Q: What does HISS give for a neutral Sn vacancy in a sheet of MgSnAt4 (36-atom cell)?
A: The theoretical widest band gap in the vicinity of the Fermi level is 2.473 eV.

Q: What does HSE06 give for the point defect Bi_Sb in orthorhombic GaAl2P2Sb [Imm2, orthorhombic] (substitution level 1/5)?
A: The theoretical widest band gap in the vicinity of the Fermi level is 1.354 eV and the theoretical occupied-unoccupied gap is 1.354 eV.

Q: What does HSE06 give for the point defect Li_Cd in tetragonal Rb2SrCdAs2 [P-4m2, tetragonal] (substitution level 1/4)?
A: The theoretical widest band gap in the vicinity of the Fermi level is 0.934 eV, the theoretical occupied-unoccupied gap is 0.000 eV, the total spin moment m_s of the cell is 1 μB and the largest atomic spin magnetic moment is 0.101 μB.

Q: What does mTASK give for monoclinic In4Al4P7As [Pm, monoclinic]?
A: The theoretical widest band gap in the vicinity of the Fermi level is 2.307 eV and the theoretical occupied-unoccupied gap is 2.307 eV.

Task: estimate the RS-DDH result for a neutral Cu interstitial in Rb2PdN2O4Cl2 [Cmce] (44-atom cell) (remark: doubtful).
Answer: theoretical widest band gap in the vicinity of the Fermi level 2.166 eV

When undoped GaN (zincblende, F-43m) is measured, the band gap is 3.24 eV (300 K, direct).
Task: estimate the DD-r2SCANH result for the point defect Au_Ga in zinc-blende GaN [F-43m, cubic] (substitution level 1/16).
Answer: theoretical widest band gap in the vicinity of the Fermi level 1.327 eV, theoretical occupied-unoccupied gap 0.000 eV, total spin moment m_s of the cell 2 μB and largest atomic spin magnetic moment 0.500 μB

Q: What does r2SCAN+rVV10 give for the point defect Ni_V in monoclinic TiVCl6 [C2/m, monoclinic] (substitution level 1/4)?
A: The theoretical widest band gap in the vicinity of the Fermi level is 0.594 eV and the theoretical occupied-unoccupied gap is 0.594 eV.

Task: estimate the r2SCAN result for the point defect V_Rh (q = 0) in trigonal Rb2LiRhH6 [P-3m1, trigonal] (60-site supercell).
Answer: theoretical widest band gap in the vicinity of the Fermi level 1.966 eV and theoretical occupied-unoccupied gap 0.000 eV

Task: estimate the DD-r2SCANH result for Y3CuSiS7 [P63].
Answer: theoretical widest band gap in the vicinity of the Fermi level 2.988 eV and theoretical occupied-unoccupied gap 2.988 eV

In the lab, undoped CdSe (zincblende, F-43m) shows a band gap of 1.67 eV.
Task: estimate the TM result for the point defect Sr_Cd in zinc-blende CdSe [F-43m, cubic] (substitution level 1/16).
Answer: theoretical widest band gap in the vicinity of the Fermi level 0.869 eV and theoretical occupied-unoccupied gap 0.869 eV

Task: estimate the PBEsol+D3 result for the point defect Au_Mg in orthorhombic Mg2InSbN4 [Pmn21, orthorhombic] (substitution level 1/8).
Answer: theoretical widest band gap in the vicinity of the Fermi level 0.344 eV and theoretical occupied-unoccupied gap 0.068 eV

Q: What does AM05 give for the point defect Ag_Mg (site 1 of 2) in tetragonal Mg3Cd3Zn2S8 [P-4, tetragonal] (substitution level 1/6)?
A: The theoretical widest band gap in the vicinity of the Fermi level is 1.563 eV and the theoretical occupied-unoccupied gap is 0.000 eV.

Experiment gives undoped ZnS (sphalerite, F-43m) a band gap of 3.7 eV (0 K).
Task: estimate the HSE06 result for the point defect W_Zn in cubic ZnS (substitution level 1/16).
Answer: theoretical widest band gap in the vicinity of the Fermi level 2.371 eV and theoretical occupied-unoccupied gap 1.119 eV

Task: estimate the HSE06 result for tetragonal NaBaAgSnS4 [I-4, tetragonal].
Answer: theoretical widest band gap in the vicinity of the Fermi level 2.288 eV and theoretical occupied-unoccupied gap 2.288 eV

Task: estimate the PBEsol result for the point defect Pt_Rh in orthorhombic Li3RhH4 [Cmcm, orthorhombic] (substitution level 1/8).
Answer: theoretical widest band gap in the vicinity of the Fermi level 0.330 eV and theoretical occupied-unoccupied gap 0.000 eV

Q: What does HSE06 give for the point defect Se_S (q = 0) (site 2 of 2) in a sheet of Sb2SSeTe (20-site supercell)?
A: The theoretical widest band gap in the vicinity of the Fermi level is 0.870 eV and the theoretical occupied-unoccupied gap is 0.870 eV.

Task: estimate the HSE06 result for the point defect V_W (q = 0) in double perovskite Ca2CoWO6 (40-site supercell).
Answer: theoretical widest band gap in the vicinity of the Fermi level 1.708 eV, theoretical occupied-unoccupied gap 1.708 eV, total spin moment m_s of the cell 14 μB and largest atomic spin magnetic moment 3.014 μB

Q: What does r2SCAN give for the point defect N_O (next to 1 Fe and 3 Ti) in ferropseudobrookite (FeTi2O5) (substitution level 1/30)?
A: The theoretical widest band gap in the vicinity of the Fermi level is 0.937 eV and the theoretical occupied-unoccupied gap is 0.000 eV.

In experiments on undoped ZnSiAs2 (chalcopyrite, I-42d), the band gap is 1.7 eV (298 K).
Task: estimate the HSE06 result for the point defect In_Si in chalcopyrite ZnSiAs2 [I-42d, tetragonal] (substitution level 1/8).
Answer: theoretical widest band gap in the vicinity of the Fermi level 1.665 eV and theoretical occupied-unoccupied gap 0.000 eV

Task: estimate the PBEsol result for Mg7ZnO8 [P4/mmm].
Answer: theoretical widest band gap in the vicinity of the Fermi level 2.895 eV and theoretical occupied-unoccupied gap 2.895 eV

Task: estimate the LDA result for the point defect V_Te (q = 0) in monoclinic Fr2ZnTe2 [C2/c, monoclinic] (30-site supercell).
Answer: theoretical widest band gap in the vicinity of the Fermi level 1.030 eV and theoretical occupied-unoccupied gap 1.030 eV

In experiments on PrSF (P4/nmm), the optical gap is 2.6 eV (tetragonal, PbFCl type, diffuse reflectance).
Task: estimate the r2SCAN result for tetragonal PrSF [P4/nmm, tetragonal].
Answer: theoretical widest band gap in the vicinity of the Fermi level 0.908 eV and theoretical occupied-unoccupied gap 0.908 eV

Task: estimate the HSE06 result for tetragonal In4AlAs4Sb [I-4m2, tetragonal].
Answer: theoretical widest band gap in the vicinity of the Fermi level 0.482 eV and theoretical occupied-unoccupied gap 0.482 eV

Task: estimate the B1WC result for monoclinic AsTe2 [P21, monoclinic] (remark: doubtful).
Answer: theoretical widest band gap in the vicinity of the Fermi level 0.522 eV and theoretical occupied-unoccupied gap 0.522 eV